Simulation summary

compound; symmetry; functional; result
AlInScN3; No. 156; MACE-MPA-0+D3(BJ) (machine-learned potential); "single-crystal elastic constant C44 111.8 GPa; VRH Poisson's ratio 0.270; polycrystalline P-wave velocity 8.045 km s⁻¹; polycrystalline transverse sound velocity 4.519 km s⁻¹; Debye temperature ΘD from the average sound velocity 678.9 K"
AlGa3N4; No. 156; MACE-MPA-0 (machine-learned potential); "single-crystal elastic constant C44 85.57 GPa; VRH Poisson's ratio 0.237; Vickers hardness (empirical model) 15.46 GPa; polycrystalline P-wave velocity 7.485 km s⁻¹; polycrystalline transverse sound velocity 4.395 km s⁻¹; Debye temperature ΘD from the average sound velocity 643.7 K"
Pt2NBr; No. 115; optB88-vdW; "single-crystal elastic constant C44 17.63 GPa; VRH Poisson's ratio 0.390"
Na6SiTe; No. 187; PET-OMat-S (machine-learned potential); single-crystal elastic constant C44 6.12 GPa